DFT results

formula, case, method, remark, result
"slab model of the orthorhombic Pca21 ZrO₂ (010) surface (free-standing, 6 cation layers)", "polar axis c, with 1 × (O replaced by NH) on each face per 27 Å² cell", one-shot HSE06 on r2SCAN+rVV10 orbitals and geometries, not checked against measurements, "surface energy (mean of both faces, relative to the crystal and free NH3 and H2O at 0 K) 2.5 J/m^2; formation energy relative to bulk monoclinic P21/c and gas-phase NH₃ and H₂O at 0 K 745.7 meV per cation; energy of the parent bulk crystal relative to the bulk monoclinic (P21/c) phase 62.4 meV per cation; ΔE_rxn of the bare slab with NH₃, evolving H₂O, per O exchanged for NH (negative if exothermic) 1.174 eV"
isolated slab with 6 metal-atom layers built from bulk P21/c Hf₀.₅Zr₀.₅O₂ in the (001) orientation, "Hf and Zr in alternate planes, with 2 × (O added as a peroxide) on each face per 27 Å² cell", one-shot HSE06 on r2SCAN+rVV10 orbitals and geometries, not checked against measurements, "surface energy (mean of both faces, relative to the crystal and free O2 at 0 K) 2.1 J/m^2; E_rel w.r.t. monoclinic P21/c bulk and O₂(g) at 0 K 576.4 meV per cation; energy of the parent bulk crystal relative to the bulk monoclinic (P21/c) phase 0.1 meV per cation; E_ads per O bound as peroxide (vs. bare film + O₂, negative if favorable) 0.448 eV; ionization energy shift with respect to the bare film (referenced to the bulk band edge, average of both faces) 1.15 eV"
a free-standing (111) film of 5 cation layers cut from cubic P-43m HfO2, "in-plane lattice relaxed, with areas as cut, bare, held to its symmetry", PBEsol on r2SCAN+rVV10 geometries, not checked against measurements; keeps its phase only while its symmetry is held, surface energy (mean of both faces) 1.0 J/m^2; relative energy ΔE referenced to monoclinic P21/c bulk 437.0 meV per cation; abs(E_vac(top face) − E_vac(bottom face)) 0.54 eV